| compound | system | theory | remark | length of the hop over the barrier [Å] | largest net move of an atom of the glass in the hop over the barrier [Å] | barrier of that single hop from its shallower side (at coarser settings) [eV] | barrier of that single hop from its deeper side (at coarser settings) [eV] |
|---|---|---|---|---|---|---|---|
| densified vitreous SiO2 | one Xe atom, at one cell's bottleneck, in a ring of 8 Si and 8 O atoms, centred 1.76 Å from the nearest atom of the undisturbed glass, closest contact Xe to O 2.69 Å | r2SCAN+rVV10 | the glass is a bond-switching model | 3.2 | 0.7 | 0.39 | 1.81 |